HSE run on BaLa2SnO6 (space group R-3) finished: average electron effective mass = 0.48 m_0
r²SCAN run on ordered MgSe₀.₁₂₅Te₀.₈₇₅ (space group #25), uniaxial strain ∥ [010]: +3% finished: average electron effective mass = 0.23 m_0
r²SCAN run on N-niobium pentoxide (space group #12), ε_biax = -1.2% in the (001) plane finished: average electron effective mass = 0.72 m_0 [observed: unstrained Nb2O5 (phase not stated): electron mass 3 m_e (density-of-states)]
DFT-LDA run on CI₃F₃Si (space group #12), at 1.5 GPa finished: average electron effective mass = 1.01 m_0
HSE run on Pb3O4 (space group Pbam), -0.5% uniaxial strain along [100] finished: average electron effective mass = 0.47 m_0
rVV10 run on C₁₄H₈S₂ (space group #14), at 8 GPa (remark: doubtful: the cell isn't fully relaxed) finished: average electron effective mass = 1.15 m_0
vdW-DF-cx run on Ta₂LuLaN₄O₂ (space group #42) finished: average electron effective mass = 0.44 m_0
HSE run on Mg₂SrSb₂O₈ (space group #147), constrained to the SrMg₂P₂O₈ lattice finished: average electron effective mass = 0.48 m_0
r2SCAN+D3(BJ) run on C₂H₄N₂O₂ (space group #14), at 3 GPa finished: average electron effective mass = 1.10 m_0
GGA-PBEsol run on Pb6S5Se (space group C2/m) (remark: doubtful) finished: average electron effective mass = 0.14 m_0
vdW-DF3-opt2 run on SiSb₄S₇ (space group #164) (remark: doubtful: the gap is so narrow that the bands may be inverted) finished: average electron effective mass = 0.21 m_0
GGA-PBEsol run on ordered Zr₀.₇₅Ti₀.₂₅O₂ (space group #215), +2.4% equibiaxial strain in (001), other strain components zero (remark: doubtful: two programs disagree under PBEsol) finished: average electron effective mass = 2.60 m_0